CH3CH(CH3)OH* → CH3C(CH3)OH* + H*, Rh(111), 2.5 Me-amd nm⁻² precoverage (1.57 nm² cell, Me-amd: N,N'-dimethylacetamidinate) was studied in harmonic transition-state theory on RPBE//rev-vdW-DF2 (remark: any barrier to entering the layer is left out; may be too fast, as any rise to the separated fragments isn't counted), where its decadic logarithm of the reactive sticking coefficient at 300 °C in the absence of blocking by the layer equals -22.3.

N diffusion along the coincidence interface of Ru(0001) with N-terminated WC-type TaN(0001) (16:13 coincidence cell, rotation angle 13.9°, TaN strained by 2.2% and 2.2%) was studied in RPBE (remark: the same calculation in r2SCAN missed its lab check; an idealized interface; some host atoms leave their sites in the lowest form), where its segregation energy referenced to the solute's lowest-energy site in bulk Ru (negative values favor segregation) equals -0.84 eV.

Within LAK on r2SCAN geometries, an O atom (bonded to 3 Ga; 2.74 Å from the defect) at an O vacancy holding two H (charge 0; as two H on metals; the missing O was bonded to 1 In, 1 Ga and 1 Zn; nearest metals Ga at 1.7 Å, Zn at 2.1 Å, In at 2.3 Å, Ga at 3.3 Å and Ga at 3.7 Å) in amorphous In-Ga-Zn oxide (In:Ga:Zn = 1:4:1) (remark: such values missed their lab check; a learned potential made the glass) is found to have an oxygen-17 quadrupolar coupling C_Q of 5.78 MHz.

Within HSE06, W_In–V_Ga in monoclinic indium gallium zinc oxide (space group No. 10) (Ga and Zn ordered in rows, charge -1, spin 1/2, on the In site with 6 O at a mean 2.19 Å, about C1 symmetry, nucleus: O with 1 W at 1.98 Å, 1 Zn at 2.08 Å and 2 In at 2.22 to 2.23 Å, 1.98 Å from the atom with the most spin) (remark: sensitive to the k-mesh) is found to have a principal component of A(¹⁷O) with the smallest absolute value of 4.91 MHz, a ¹⁷O principal hyperfine coupling constant (middle by magnitude) of 5.08 MHz, a largest-magnitude principal value of the ¹⁷O hyperfine tensor of -15.2 MHz and a core-polarisation term of the isotropic ¹⁷O HFCC of 3.29 MHz.

Within rev-vdW-DF2, the reaction SiH3N(CH3)2* → N(CH3)2* + SiH3* on Si-terminated MnP-type RhSi(011) (axes b < a < c) precovered with 10.1 F per nm² (1.58 nm² cell) (remark: this method missed its lab check on clean surfaces' barriers; the surface itself rearranges; the layer rearranges into a lower form than its reference; it may split as it lands; the layer has a lower arrangement that the search missed; the barrier may be far too high, as the path may not begin at the reactant's lowest pose; counts from the reactant's rearranged layer; the top may be too high, as its layer is in a higher form than the reactant's; may include a further rebuilding of the surface; only an estimate, as no saddle converged; further bonds break past the saddle) is found to have an energy barrier for the surface reaction from the adsorbed initial state of 0.32 eV.

Within HSE06 on r2SCAN geometries, an O atom (neighbours Ga at 1.84 Å (which has 4 O), In at 2.11 Å (5 O), In at 2.17 Å (5 O); 2.37 Å from the defect) at an O vacancy holding one H (charge +1; as H on metal; the missing O was bonded to 1 In, 1 Ga and 2 Zn; nearest metals Zn at 1.8 Å, Zn at 1.9 Å, In at 2.2 Å, Ga at 2.3 Å and Zn at 3.4 Å) in In-Ga-Zn oxide (amorphous, 2:1:3 metal atomic ratio) (remark: such values missed their lab check; a learned potential made the glass; the sign means little, as η is near 1) is found to have an oxygen-17 quadrupolar coupling C_Q of 2.86 MHz and an EFG tensor asymmetry of 0.81.

W(NtBu)2(NMe2)2 adsorbed on bare Cu2O(111) (non-dissociative adsorption, θ = 0.81 nm⁻²) was studied in r2SCAN+rVV10, where its slab deformation energy equals 1.19 eV, its adsorbate preparation energy equals 2.45 eV, its ΔE_int of the deformed adsorbate and slab equals -7.11 eV and its nonlocal dispersion component of E_ads equals -1.24 eV.

Within DD-PBE0 on HSE06 geometries, the point defect Ir_Zr in monoclinic zirconium(IV) oxide (charge -2, spin 1/2, about C1 symmetry, nucleus: Zr with 7 O at 2.03 to 2.29 Å, 3.81 Å from the atom with the most spin) (remark: hardly checked against measurements for such a metal; this charge is never the stable one; the isotropic part lacks core polarization) is found to have an axial hyperfine parameter b of ⁹¹Zr (defined by A∥ = a + 2b) of -0.48 MHz.

Within r2SCAN + T-matrix and Boltzmann transport, the point defect Bi_Ga in β-gallium sesquioxide (octahedral Ga site, neutral charge state, defect concentration 1 × 10²⁰ cm⁻³, directionally averaged) (remark: this method missed its lab check) is found to have a lattice thermal conductivity (LTC) at T = 200 K of 17.0 W/m·K, a lattice thermal conductivity (LTC) at T = 400 K of 9.47 W/m·K and a lattice thermal conductivity (LTC) at T = 600 K of 6.73 W/m·K.

Within r²SCAN, an O atom (bonded to 1 Ga and 2 Zn; 2.64 Å from the defect) at an O vacancy with one H 2.3 Å away (charge -1; as H on metal; the missing O was bonded to 2 Ga and 1 Zn; the metals nearest to the vacant site are Ga at 1.6 Å, Ga at 1.8 Å, Zn at 2.5 Å, Zn at 2.9 Å and Zn at 3.3 Å) in amorphous gallium zinc oxide with an atomic Ga:Zn ratio of 1:5 (remark: not checked against measurements; a learned potential made the glass; metals trap two of the electrons, and in HSE06 such forms are almost never as stable as charge +1; without the cell's charged background, about 0.2 eV higher per unit of positive charge; with the core hole its sign may differ) is found to have an initial-state chemical shift of the O 1s binding energy from its mean in the defect-free film of -0.65 eV and a defect-induced initial-state shift in the O 1s binding energy of the same atom of -0.29 eV.

H2O adsorbed on Ir(111) precovered with 2.9 CH2CHCH2 per nm² (1.03 nm² cell) was studied in r2SCAN+rVV10//rev-vdW-DF2 (remark: the same calculation in rev-vdW-DF2 missed its lab check on clean surfaces; it binds differently on the clean surface), where its change in adsorbate binding energy from the clean surface (positive = weakened, negative = strengthened) equals 0.23 eV.

Within HSE06, Si_Hf–V_O in o-hafnium(IV) oxide (space group No. 29) (charge -3, spin 1/2, on the O site with 3 Hf at a mean 2.10 Å, about C1 symmetry, nucleus: O with 3 Hf at 2.06 to 2.11 Å, 2.93 Å from the atom with the most spin) (remark: the electron may be partly the host's own; the sign means little, as η is near 1) is found to have an e²qQ/h for ¹⁷O of 1.80 MHz and an asymmetry parameter of the electric-field-gradient (EFG) tensor of 0.96.

F_O–Hf_Al in α-aluminum(III) oxide (charge +1, spin 1/2, about C1 symmetry, nucleus: Al with 6 O at 1.81 to 1.99 Å, 3.55 Å from the atom with the most spin) was studied in HSE06 (remark: the isotropic part lacks core polarization), where its a_iso(²⁷Al) equals 21.6 MHz and its ²⁷Al dipolar hyperfine coupling b (A_∥ = a_iso + 2b) equals 1.31 MHz.

the transition state of the gas-phase protolysis WH2Cp2 + PH3 → WH2(PH2)Cp + CpH (reaction step 1 of 2 on the singlet potential energy surface) was studied in ωB97X-D3(BJ), where its d(H–C) for the bond formed by the reaction equals 2.19 angstrom and its Mayer bond index of the H-C bond that the reaction creates equals 0.06.

An O atom (bonded to 1 In and 2 Ga; 3.04 Å from the defect) at interstitial H (charge -1; as H on metal; nearest metals Ga at 1.6 Å, Ga at 2.1 Å, In at 2.9 Å, Ga at 3.0 Å and Ga at 3.0 Å) in amorphous indium gallium oxide with an atomic In:Ga ratio of 1:5 was studied in r²SCAN (remark: such values missed their lab check; a learned potential made the glass; usually not the lowest form at this charge), where its oxygen-17 quadrupolar coupling C_Q equals 6.00 MHz and its EFG tensor asymmetry equals 0.45.

Within r²SCAN, an O atom (bonded to 2 In and 2 Zn; to 1 In and 3 Zn without the defect; 2.64 Å from the defect) at an O vacancy holding two H (charge +2; as one H on metal and a hydroxyl; the missing O was bonded to 1 In and 2 Zn; nearest metals Zn at 1.9 Å, Zn at 2.0 Å, In at 2.2 Å, Zn at 2.7 Å and Zn at 3.1 Å) in In-Ga-Zn oxide (amorphous, 5:1:6 metal atomic ratio) (remark: such values missed their lab check; a learned potential made the glass) is found to have an oxygen-17 quadrupolar coupling C_Q of 1.53 MHz and an EFG tensor asymmetry of 0.89.

Within HISS, the point defect K_Al in aluminium nitride (spin state with total moment 0 μB for defect charge +2 and 1 μB for defect charge +1) (remark: the spin is unsure; may be a broken-symmetry spin state) is found to have a configuration coordinate displacement ΔQ for the +2/+1 transition of 1.24 amu^½ Å and a ΔR_max between charge states +2 and +1 of 0.10 angstrom.

The point defect F_O in α-quartz germanium(IV) oxide (space group No. 152) (spin state with total moment 0 μB for defect charge +1 and 1 μB for defect charge 0) was studied in r²SCAN (remark: one charge is never the lowest (negative U); one vibration describes it poorly; such values missed their lab check), where its Huang–Rhys factor in charge state +1, starting from the geometry of charge state 0 equals 80, its 1D effective phonon energy ħΩ, charge +1, +1/0 CCD equals 26 meV, its 1D effective phonon energy ħΩ, charge 0, +1/0 CCD equals 21 meV and its emission FWHM at 0 K for hole capture in charge state 0 equals 0.54 eV.

Within r2SCAN+rVV10, the reaction H* + H* → H2(g) (recombinative desorption) at two bonded surface atoms (Ga-H and N-H) on otherwise bare GaN(10-10) surface under −1.5% biaxial strain (1.28 nm² supercell) is found to have a R(H-H) in the transition-state geometry, new bond of 0.94 angstrom, a R(Ga-H) in the transition-state geometry, bond broken of 1.87 angstrom, a R(N-H) in the transition-state geometry, bond broken of 1.55 angstrom and a lower bound on ν‡ (imaginary mode, absolute value) of 1223 1/cm.

Within r2SCAN+rVV10, a surface Ta atom (bonded to 5 N, and to Cl and Mo of the adsorbate; 0.4 Å below the adsorbate-free surface's top heavy atom) beside intact adsorbed MoOCl4 on clean cubic TaN(100) in a distorted geometry (surface coverage 0.65 nm⁻²) (remark: the thin slab distorts; the surface is metastable, as it has a lower form; partly dissociated, with a bond stretched by over 18%; at best metastable, as a reacted form is lower) is found to have a minimum Ta–N bond length of 2.19 angstrom, a largest bond length d(Ta–N) of 2.33 angstrom, a surface–adsorbate Ta–Cl bond length of 2.40 angstrom and a surface–adsorbate Ta–Mo bond length of 2.74 angstrom.

Within RPBE//rev-vdW-DF2, the reaction SiH3CH3* → CH3* + SiH3* on Si-terminated PtSi(011) (axes b < a < c) precovered with 5.1 F per nm² (supercell area of 1.58 nm²) is found to have an E_TS − E(gas-phase reactant) of 2.78 eV.

InAlP2 (P-4m2) with Si replacing 6.25% of the P atoms, i.e. 1.4×10²¹ Si atoms per cm³ (ordered alloy, neutral dopants in a periodic supercell, undoped r2SCAN lattice parameters, without SOC) was studied in r²SCAN (remark: the same calculation in HSE06 missed its lab check), where its computed ΔE_g on doping (host-like band edges) equals -0.228 eV.

one Sc atom on free-standing monolayer 1T-TiS2 with one S vacancy in the upper face (where it lands from above) was studied in r2SCAN+rVV10, where its q_Bader(Sc) equals 1.74 e, its local magnetic moment on the Sc atom from Hirshfeld partitioning equals 0.10 μ_B, its total magnetic moment equals 4.88 μ_B, its r_min(Sc–S) equals 2.30 angstrom and its r_min(Sc–Ti) equals 3.15 angstrom.

N bound to the C vacancy in trigonal tungsten hemicarbide (space group No. 162) (lowest-energy C site) was studied in r²SCAN (remark: not checked against measurements; the lowest interstitial has a host atom off its site, which may take a high barrier to reach; in the undisturbed crystal it would dissolve less, bind to vacancies more strongly and perhaps move faster; includes the vacancy's move to another kind of site), where its log10 of the vacancy-to-host-atom ratio at which half of the nitrogen is trapped at 100 °C equals -15.1, its log10 of the vacancy-to-host-atom ratio at which half of the nitrogen is trapped at 400 °C equals -8.2 and its log10 of the vacancy-to-host-atom ratio at which half of the nitrogen is trapped at 800 °C equals -4.9.

Within HSE06, carbon-site fluorine complexed with silicon-site vanadium in 4H-carborundum (space group No. 186) (4H phase, S = 3/2 center at the C h site and Si k site, net charge +1 e, local symmetry close to C1) (remark: this charge is never the stable one; a state with opposed spins is lower; the ground state is unsure) is found to have a total net spin on carbon atoms of 0.19 electrons, a total net spin on fluorine atoms of 0.14 electrons, a total net spin on silicon atoms of 0.66 electrons and a total net spin on vanadium atoms of 2.01 electrons.

A Ga atom (bonded to 5 O at 1.85 to 2.22 Å) in amorphous gallium zinc oxide with an atomic Ga:Zn ratio of 5:1 (pristine structure from quench run 5) was studied in r2SCAN with semicore states (remark: such values missed their lab check; a learned potential made the glass), where its nuclear quadrupole coupling constant C_Q of ⁷¹Ga equals 24.2 MHz.

Within harmonic transition-state theory on optB88-vdW//rev-vdW-DF2, the reaction Mo(N(CH3)2)4* → Mo(N(CH3)2)3* + N(CH3)2* on Mo(321) precovered with 5.4 CH3 per nm² (supercell area of 1.67 nm²) (remark: the same calculation in rev-vdW-DF2 missed its lab check on clean surfaces' barriers; the layer rearranges into a higher form than its reference, and a lower one may exist; the search may have missed a lower arrangement of the layer; may be too fast, as any rise to the separated fragments isn't counted) is found to have a log10(k_f/s⁻¹) at 200 °C of 11.7, a log10(k_f/s⁻¹) at 300 °C of 11.9, a log10(k_f/s⁻¹) at 400 °C of 12.0 and a decadic logarithm of the reactive sticking coefficient at 300 °C in the absence of blocking by the layer of 0.0.

A Sn atom (bonded to 3 N, and to As of the surface) of intact adsorbed Sn(NMe2)4 on bare GaAs (110) substrate (surface coverage 0.74 nm⁻²) was studied in r2SCAN ΔSCF on r2SCAN+rVV10 geometries (remark: not checked against measurements; partly dissociated, with a bond stretched by over 18%), where its ΔE_B(Sn 3d5/2) relative to Sn bonded to 4 N in gas-phase TDMASn equals -0.45 eV, its initial-state part of the Sn 3d5/2 shift (relative to Sn bonded to 4 N in gaseous Sn(NMe2)4) equals 1.41 eV and its final-state (screening) part of the Sn 3d5/2 shift (relative to Sn bonded to 4 N in gaseous Sn(NMe2)4) equals -1.86 eV.

a single platinum adatom at an A-type step, with its square microfacet, on Ag(111) was studied in transition-state theory on PBEsol with r2SCAN+rVV10's prefactor (remark: the same calculation in r2SCAN+rVV10 missed its lab check on barriers; the adatom is metastable, as it's lower once it enters or rearranges the surface; the prefactor is assumed, and may be tenfold off; only a scale, as the barrier is under 3 kT), where its per-path rate constant for interlayer exchange down the step at 250 °C equals 1.2e+11 s⁻¹ and its per-path rate constant for interlayer exchange down the step at 400 °C equals 2.1e+11 s⁻¹.

Within r²SCAN, vacancy-assisted antimony migration in cubic ruthenium monosilicide (space group No. 221) (substituting for Si, as a complex with a vacant Si site) is found to have an antimony Bader net charge in the minimum-energy state of 0.63 e, a μ(Sb) in the lowest-energy state of 0 μ_B, a relaxation volume in the lowest-energy state of 3.6 Å^3, a closest Sb-Ru contact in the lowest-energy structure of 2.57 angstrom and a closest Sb-Si contact in the lowest-energy structure of 2.98 angstrom.

Within HSE06 on r2SCAN geometries, an In atom (bonded to 6 O; 3.38 Å from the defect) at an O vacancy holding one H (charge +1; as H on metal; the missing O was bonded to 2 In and 1 Ga; nearest metals Ga at 1.9 Å, In at 2.1 Å, In at 2.2 Å, In at 3.4 Å and In at 3.6 Å) in amorphous indium gallium oxide with an atomic In:Ga ratio of 2:1 (remark: such values missed their lab check, which had only other elements; a learned potential made the glass; the sign means little, as η is near 1) is found to have an indium-115 quadrupolar coupling C_Q of 321 MHz.

Within LAK on r2SCAN geometries, an O atom (bonded to 3 In at 2.03 to 2.16 Å) in amorphous indium gallium oxide with an atomic In:Ga ratio of 3:1 (pristine structure from quench run 7) (remark: such values missed their lab check; a learned potential made the glass) is found to have an oxygen-17 quadrupolar coupling C_Q of 5.90 MHz.